DFT results

Formula	Space group	System	Theory	Result
ScNi2P2 (scandium nickel phosphide)	P-3m1	-	r2SCAN	single-crystal elastic constant C44 66.74 GPa; Poisson's ratio ν_H in the Hill approximation 0.316; longitudinal sound velocity v_l (polycrystalline) 6.499 km/s; isotropic aggregate V_S 3.372 km/s; Debye temperature Θ_D from the average sound velocity 462.5 K
ZrSrSO6	P312	sheared by +3.6% between the [11-20] and [0001] axes	HSE06	calculated minimum direct energy gap 4.001 eV
LaYV2O8	I-4	-	optB88-vdW	calculated minimum direct energy gap 2.942 eV
NaLi3Sr2O4 (sodium lithium strontium oxide)	Cm	-	SevenNet-0 (machine-learned potential)	V/N 13 A^3/atom